DFT results

optB88-vdW predicts that Be (space group P63/mmc) (+2.4% uniaxial strain along [0001]) (remark: doubtful) has an energy difference ΔE with respect to the unstrained lattice of 5.123 meV atom⁻¹.

PET-OMAD-S (machine-learned potential) predicts that tetragonal HgCdSe2 (space group P-4m2) has a Hill shear modulus of 14.52 GPa, an E_VRH of 39.76 GPa, a c11 of 75.66 GPa, a c12 of 31.70 GPa, a c13 of 45.30 GPa and a c33 of 60.45 GPa.